Computed values

With DFT-r2SCAN, we obtain for KMo6S8 [R-3] a net spin moment of 0.09 Bohr magnetons per atom.